First-principles data

With RPBE//rev-vdW-DF2, we obtain for the loss of one H atom from adsorbed CCOH to the Rh(211) surface, leaving CCO* and H* (remark: not checked against measurements) a reaction energy with each species adsorbed separately of -0.16 eV.

Calculations on RhSi(001) surface in No. 62 (outer planes as cut: Si/Rh/Rh/Si at depths of 0.0/0.9/1.5/2.5 Å, axes: 5.6 × 3.1 × 6.4 Å) with RPBE//rev-vdW-DF2 (remark: not checked against measurements) yield a work function φ of 4.6 eV.

With transition-state theory on r2SCAN+rVV10, we obtain for the reaction O-[C3H9Si]* + Hf(MeCp)2Me2 → O-Hf(MeCp)2Me* + [C3H9Si]Me (Hf(MeCp)2Me2 = dimethylbis(methylcyclopentadienyl)hafnium) at a full inhibitor layer of (dimethylamino)trimethylsilane (bound by SiMe3(NMe2) + H* → SiC3H9* + C2H7N; 2.8 per nm²) on a-SiO2 slab with 4.1 surface OH per nm² (at a gas pressure of 10 Pa, in a 1.45 nm² simulation cell) (remark: not checked against measurements; a higher saddle may lie on the way; one patch of a glass that a learned potential made; the slab has a lower form; with estimated vibrations) a log10 of the net rate per site in s⁻¹ at 150 °C, ignoring competing reactions of -33.2, a log10 of the net rate per site in s⁻¹ at 250 °C, ignoring competing reactions of -27.3 and a log10 of the net rate per site in s⁻¹ at 350 °C, ignoring competing reactions of -23.3.

Calculations on Se_O in m-ZrO2 (lowest-energy configuration for each charge state) with DD-r2SCAN (remark: not checked against measurements) yield a transition level (0/+2) above Ev of 2.64 eV, a shift per unit pressure of the (+2/0) defect level measured from the valence band edge, ET − EV of -28 meV/GPa and a pressure dependence of the (+2/0) level depth below EC, d(EC − ET)/dP of 30 meV/GPa.